Crystal	Space group	measured	Functional	Result
C18H12BrN5O	P-1	-	r²SCAN+rVV10 shifted to the HSE06 gap	n(589 nm) at 23° from the b axis 1.80; 589 nm refractive index along an indicatrix axis inclined at 31° to a 1.87; refractive index at 589 nm at 19° to the c axis 1.95
Cs2CuAs	Cmcm	-	r²SCAN+rVV10 shifted to the HSE06 gap	index of refraction along a at a wavelength of 589 nm 2.66; refractive index n_b at 589 nm 3.22; c-axis refractive index at 589 nm 3.39
FeSb4O12	P1	-	r²SCAN+U shifted to the HSE06 gap	refractive index at 589 nm at 32° to the c axis 2.15; refractive index n_b at 589 nm 2.25; 589 nm refractive index along an indicatrix axis inclined at 32° to a 2.37
Tl2AgCuI4	I-42m	-	r²SCAN+rVV10 shifted to the HSE06 gap	n(E ⊥ c) at 589 nm 2.73; c-axis refractive index at 589 nm 2.80
Eu2GdSbO6	I4/m	-	r²SCAN shifted to the HSE06 gap	n(E ⊥ c) at 589 nm 2.07; c-axis refractive index at 589 nm 2.11
BaGe(AsO4)2	C2/m	-	r²SCAN shifted to the HSE06 gap	index of refraction along a at a wavelength of 589 nm 1.75; refractive index n_b at 589 nm 1.75; refractive index at 589 nm normal to the ab plane 1.80
Na2TlSnBr6	R3	-	r²SCAN+rVV10 shifted to the HSE06 gap	n(E ⊥ c) at 589 nm 1.84; c-axis refractive index at 589 nm 1.83
Rb3V2Cl2F5	I4/mmm	-	r²SCAN+U shifted to the HSE06 gap	n(E ⊥ c) at 589 nm 1.59; c-axis refractive index at 589 nm 1.63
Na3Mo(PO4)2	P-3m1	-	r²SCAN+U shifted to the HSE06 gap	n(E ⊥ c) at 589 nm 1.75; c-axis refractive index at 589 nm 1.77
Na2SiAs2	Ibam	-	r²SCAN shifted to the HSE06 gap	index of refraction along a at a wavelength of 589 nm 3.04; refractive index n_b at 589 nm 3.06; c-axis refractive index at 589 nm 3.58
InRhPuO6	P-31c	-	r²SCAN shifted to the HSE06 gap	n(E ⊥ c) at 589 nm 3.32; c-axis refractive index at 589 nm 2.53
Cd3ZnTe4	I-42m	-	r²SCAN shifted to the HSE06 gap + spin-orbit coupling	n(E ⊥ c) at 589 nm 3.02; c-axis refractive index at 589 nm 3.04
MgV2O6	C2/m	-	r²SCAN shifted to the HSE06 gap	refractive index at 589 nm at 16° to the c axis 2.06; refractive index n_b at 589 nm 2.06; 589 nm refractive index along an indicatrix axis inclined at 25° to a 2.20
ordered In0.5Ga0.5Br2	P2/c	-	r²SCAN+rVV10 shifted to the HSE06 gap	refractive index at 589 nm for light polarized nearly perpendicular to the ab plane 2.03; refractive index n_b at 589 nm 2.07; 589 nm refractive index along an indicatrix axis inclined at 5° to a 2.07
GdInTe2	R-3m	-	r²SCAN+rVV10 shifted to the HSE06 gap	n(E ⊥ c) at 589 nm 3.92; c-axis refractive index at 589 nm 4.11
Cs2As2OF10	P2_1/m	-	r²SCAN shifted to the HSE06 gap	refractive index n_b at 589 nm 1.45; 589 nm refractive index along an indicatrix axis inclined at 3° to a 1.45; refractive index at 589 nm for light polarized nearly perpendicular to the ab plane 1.46
TlAgScCl6	C2	-	r²SCAN+rVV10 shifted to the HSE06 gap	589 nm refractive index along an indicatrix axis inclined at 30° to a 1.52; refractive index at 589 nm at 25° to the c axis 1.73; refractive index n_b at 589 nm 2.08
Cs5NpS6	C2/m	-	r²SCAN+rVV10 shifted to the HSE06 gap	589 nm refractive index along an indicatrix axis inclined at 33° to a 2.55; refractive index n_b at 589 nm 2.55; refractive index at 589 nm at 53° to the c axis 2.62
BaPb5S6	C2/m	-	r²SCAN+rVV10 shifted to the HSE06 gap	589 nm refractive index along an indicatrix axis inclined at 38° to a 3.97; refractive index n_b at 589 nm 4.00; refractive index at 589 nm at 19° to the c axis 4.11
Ca6Co3RhO12	P-1	-	r²SCAN+U shifted to the HSE06 gap	589 nm refractive index along an indicatrix axis inclined at 53° to a 0.75; refractive index at 589 nm at 43° to the c axis 2.08; n(589 nm) at 33° from the b axis 2.14
Hg3USe2Cl6	C2/m	-	r²SCAN+rVV10 shifted to the HSE06 gap	refractive index at 589 nm for light polarized nearly perpendicular to the ab plane 2.01; refractive index n_b at 589 nm 2.19; 589 nm refractive index along an indicatrix axis inclined at 4° to a 2.35
SrRu2O6	P6_3/mcm	-	r²SCAN shifted to the HSE06 gap	n(E ⊥ c) at 589 nm 3.08; c-axis refractive index at 589 nm 2.41
Mo2Te3S	P3m1	-	r²SCAN+rVV10 shifted to the HSE06 gap	n(E ⊥ c) at 589 nm 5.75; c-axis refractive index at 589 nm 4.02
FrTl3Cl8	P-3m1	-	r²SCAN+rVV10 shifted to the HSE06 gap	n(E ⊥ c) at 589 nm 1.76; c-axis refractive index at 589 nm 1.84
KBiVBr6	P-31c	-	r²SCAN+U+rVV10 shifted to the HSE06 gap	n(E ⊥ c) at 589 nm 2.10; c-axis refractive index at 589 nm 2.01
Sr2CaAl2As4	C2/m	-	r²SCAN+rVV10 shifted to the HSE06 gap	refractive index n_b at 589 nm 3.33; 589 nm refractive index along an indicatrix axis inclined at 17° to a 3.55; refractive index at 589 nm at 37° to the c axis 4.26
AgAuCr2Se4	P-6m2	-	r²SCAN shifted to the HSE06 gap	n(E ⊥ c) at 589 nm 3.76; c-axis refractive index at 589 nm 3.70
Tl3Tb2YS6	C2/m	-	r²SCAN+rVV10 shifted to the HSE06 gap	index of refraction along a at a wavelength of 589 nm 2.74; refractive index n_b at 589 nm 2.74; refractive index at 589 nm normal to the ab plane 2.83
C28H22CuN8O6	P-1	-	r²SCAN+rVV10 shifted to the HSE06 gap	n(589 nm) at 44° from the b axis 1.55; n(589 nm) at 46° from the b axis 1.93; 589 nm refractive index along an indicatrix axis inclined at 39° to a 2.14
PbB4O7	Pmn2_1	refractive index 1.915 (at 589 nm, lower of two listed indices)	r²SCAN shifted to the HSE06 gap + spin-orbit coupling	index of refraction along a at a wavelength of 589 nm 1.94; refractive index n_b at 589 nm 1.95; c-axis refractive index at 589 nm 1.94
Li3Bi2NpSe6	C2/m	-	r²SCAN shifted to the HSE06 gap	refractive index at 589 nm normal to the ab plane 3.12; index of refraction along a at a wavelength of 589 nm 3.22; refractive index n_b at 589 nm 3.23
SrCl2·2H2O	C2/c	refractive index 1.594 (at 589 nm)	r²SCAN+rVV10 shifted to the HSE06 gap	589 nm refractive index along an indicatrix axis inclined at 12° to a 1.66; refractive index n_b at 589 nm 1.67; refractive index at 589 nm at 28° to the c axis 1.71